Simulation summary

r²SCAN ΔSCF on r²SCAN+rVV10 geometries run on (111) facet of In2O3 in the bixbyite structure, hydroxylated to 3.4 bridging OH per nm², surface In atom (bonded to 5 O, and to N of the adsorbate; 1.5 Å below the adsorbate-free surface's top heavy atom) beside the adsorbed product of the step O-H* + Ta(NMe2)5 → O-Ta(NMe2)4* + HNMe2, θ = 0.56 nm⁻² (remark: its lab check passed, but had no case like this; its calibration, in a metal, may not carry over; the product may have lower forms) finished: core-level In 3d5/2 binding energy (from the vacuum level of the adsorbate-free surface, calibrated to one measured line) = 448.38 eV